DFT results

TiAlN2 [I41/amd], Ag migration by the vacancy mechanism, an ordered alloy, on N's site, paired with a vacancy of N / PBEsol on r²SCAN geometries (remark: not checked against measurements; activation energies built on it missed their lab check) / migration barrier (within the (001) plane): 3.35 eV / upper bound on the migration barrier (in all three dimensions): 3.75 eV / top of the highest hop in which the guest moves (above the lowest guest-vacancy pair): 1.59 eV
alpha-quartz silica [P3221, no. 154], complex of interstitial H and an Al substitutional on Si, C1 geometry, q = 0 / RPBE at r²SCAN's lattice / bond length H-O (at the defect): 0.985 Å / distance H···O (to the nearest acceptor that the defect's H faces): 2.174 Å
gas-phase dissociative ionization e⁻ + MoO2(Me-amd) → MoO2⁺ + Me-amd + 2 e⁻, Me-amd: N,N'-dimethylacetamidinato / B2GP-PLYP-D3(BJ)//ωB97X-D3(BJ) (remark: not checked against measurements; spin-contaminated) / thermochemical threshold energy at 0 K: 13.89 eV
gaseous IrO2Br, name: bromodioxoiridium / ωB97X-D3(BJ) / Hirshfeld charge on the Ir atom: 0.51 e / Hirshfeld charge on each O atom: -0.21 e / Hirshfeld charge on the Br atom: -0.08 e